First-principles data

| Formula | Symmetry | Functional | Voigt–Reuss–Hill shear modulus [GPa] | Young's modulus (Voigt–Reuss–Hill average) [GPa] | Maximum phonon frequency at Γ (simulation cell) [cm⁻¹] | ΔE_mix vs. Pm MgZn3STe3 and Pm MgCd3STe3 [meV per atom] | Isotropic Poisson ratio (VRH) | Longitudinal sound velocity vl (polycrystalline) [km/s] |
|---|---|---|---|---|---|---|---|---|
| MgZnCd2STe3 | Pm | PET-MAD-S 1.6+D3(BJ) (machine-learned potential) | 16.28 | 43.61 | 322.2 | 3.079 | 0.339 | 3.627 |